With our DFT code (r2SCAN), we obtain for SiGe grown at 900 °C with 6% Ge and B doping of 10^19.5 cm⁻³ a log10 p (cm^-3) of 19.50, an acceptor energy level of 0.0262 eV and a dopant supersaturation of -0.0325 eV. Calculations on 10^18.1 cm⁻³ Al-doped 4H-SiC from growth at 1500 °C and anion share 1 with HSE06 defect energies in mass action yield a log10 p (cm^-3) of 17.12, a compensating charge density (log10 of the value in cm⁻³) of 12.05 and a dopant supersaturation of -0.793 eV. With VASP (PBEsol with hybrid band edges), we obtain for InSe with 10^18.2 cadmium dopant atoms per cubic centimetre, synthesized at 650 °C with the anion share set to 1 a log10 p (cm^-3) of 16.20. Calculations on CuInSe₂ containing 10^20.7 Zn atoms/cm³, grown at 650 °C, anion richness 1 (0 = anion-poor, 1 = anion-rich) and copper share 0.75 with VASP (PBEsol with hybrid band edges) yield a log10 p (cm^-3) of 17.00, an acceptor energy level of 0.0386 eV, a compensating charge density (log10 of the value in cm⁻³) of 20.63 and a dopant supersaturation of -0.211 eV. Calculations on silicon grown at 1200 °C under a hydrogen partial pressure of 10^−3 bar with gallium and tin concentrations of 10^20.1 and 10^20 cm⁻³ respectively with VASP (PBEsol with hybrid band edges) yield a log10 p (cm^-3) of 20.10. Calculations on WSe₂ with 10^19.85 arsenic dopant atoms per cubic centimetre, synthesized at 600 °C with the anion share set to 0.15 with our DFT code (r2SCAN) yield a log10 p (cm^-3) of 19.85 and a dopant supersaturation of 0.243 eV. Calculations on GaAs–AlAs alloy (35% AlAs) doped with Zn to 10^19.1 cm⁻³, grown at 520 °C, anion share 0.5 and a hydrogen partial pressure of 10^−3 bar, with a post-growth anneal at 350 °C with VASP (PBEsol) yield a log10 p (cm^-3) of 19.10, an acceptor energy level of 0.0376 eV and a dopant supersaturation of -0.264 eV. Calculations on GaAs, doped with 10^18.7 cm⁻³ Zn, grown at 800 °C with anion share 0 with our DFT code (r2SCAN) yield a log10 p (cm^-3) of 18.70, an acceptor energy level of 0.0222 eV and a dopant supersaturation of -0.485 eV.